wurtzite aluminium nitride (P6₃mc, No. 186), complex of a Mg-for-Al substitution and a S-for-N substitution, charge +1, spin 1/2, about Cs symmetry, nucleus: Al with 4 N at 1.87 to 1.90 Å, 1.9 Å from the atom with the most spin, mean of 2 alike by HSE06 (remark: the isotropic part lacks core polarization) → ²⁷Al isotropic hyperfine coupling constant -26.3 MHz, ²⁷Al anisotropic hyperfine constant b (A∥ = a + 2b) 0.74 MHz
theta-aluminium oxide (C2/m, No. 12), complex of a N-for-O substitution and an Al vacancy, charge +1, spin 1/2, on the Al site with 4 O at a mean 1.77 Å and the O site with 3 Al at a mean 1.83 Å, about C1 symmetry, nucleus: Al with 6 O at 1.83 to 2.07 Å, 3.12 Å from the atom with the most spin by HSE06 (remark: the isotropic part lacks core polarization) → ²⁷Al isotropic hyperfine coupling constant 15.9 MHz, ²⁷Al anisotropic hyperfine constant b (A∥ = a + 2b) 2.45 MHz